Simulation summary

AlH(CH<sub>3</sub>)<sub>2</sub>Cl(ads) → AlH(CH<sub>3</sub>)Cl(ads) + CH<sub>3</sub>(ads) on Al<sub>3</sub>Ta(110) with Al termination by r2SCAN+rVV10//rev-vdW-DF2 (remark: the same calculation in rev-vdW-DF2 missed its lab check) -> activation barrier from the adsorbed reactant 0.49 eV